Simulation summary

r2SCAN predicts that tetragonal Al4Mg8Ca (I4/mmm, #139) has a plasma frequency of 4.75 eV, a rms Fermi velocity of 6.91 ×10⁵ m/s, a resistivity times mean free path of 16.4 ×10⁻¹⁶ Ω m², a lowest plasma frequency of 4.14 eV, a highest plasma frequency of 5.79 eV and a resistivity times mean free path along best axis of 11.9 ×10⁻¹⁶ Ω m².

r2SCAN predicts that CsCl-type CdAg has a plasma frequency of 9.29 eV, a rms Fermi velocity of 15.8 ×10⁵ m/s and a resistivity times mean free path of 9.08 ×10⁻¹⁶ Ω m².

r2SCAN predicts that orthorhombic Ga3Ni4Sr2 (Cmce, #64) has a plasma frequency of 3.19 eV, a rms Fermi velocity of 3.62 ×10⁵ m/s, a resistivity times mean free path of 18.7 ×10⁻¹⁶ Ω m², a lowest plasma frequency of 3.04 eV, a highest plasma frequency of 3.39 eV and a resistivity times mean free path along best axis of 16.6 ×10⁻¹⁶ Ω m².

r2SCAN gives monoclinic AlMn5 (C2/m, #12) a plasma frequency of 2.48 eV, a rms Fermi velocity of 2.59 ×10⁵ m/s, a resistivity times mean free path of 22.1 ×10⁻¹⁶ Ω m², a lowest plasma frequency of 2.13 eV, a highest plasma frequency of 2.75 eV and a resistivity times mean free path along best axis of 18.5 ×10⁻¹⁶ Ω m².

r2SCAN gives WMoRuRh (Pmmm) a plasma frequency of 7.79 eV, a rms Fermi velocity of 7.04 ×10⁵ m/s, a resistivity times mean free path of 6.06 ×10⁻¹⁶ Ω m², a lowest plasma frequency of 7.33 eV, a highest plasma frequency of 8.12 eV and a resistivity times mean free path along best axis of 5.67 ×10⁻¹⁶ Ω m².

r2SCAN gives tetragonal Pd6MnY (P4/mmm, #123) a plasma frequency of 3.76 eV, a rms Fermi velocity of 3.41 ×10⁵ m/s, a resistivity times mean free path of 15.0 ×10⁻¹⁶ Ω m², a lowest plasma frequency of 3.04 eV, a highest plasma frequency of 4.07 eV and a resistivity times mean free path along best axis of 13.6 ×10⁻¹⁶ Ω m².

r2SCAN gives hexagonal Sn3AgZr5 (P63/mcm, #193) a plasma frequency of 2.53 eV, a rms Fermi velocity of 2.75 ×10⁵ m/s, a resistivity times mean free path of 23.5 ×10⁻¹⁶ Ω m², a lowest plasma frequency of 1.52 eV, a highest plasma frequency of 3.82 eV and a resistivity times mean free path along best axis of 11.2 ×10⁻¹⁶ Ω m².

r2SCAN predicts that orthorhombic Ga5Ni2Sr (Immm, #71) has a plasma frequency of 4.68 eV, a rms Fermi velocity of 7.54 ×10⁵ m/s, a resistivity times mean free path of 17.9 ×10⁻¹⁶ Ω m², a lowest plasma frequency of 4.01 eV, a highest plasma frequency of 5.53 eV and a resistivity times mean free path along best axis of 13.2 ×10⁻¹⁶ Ω m².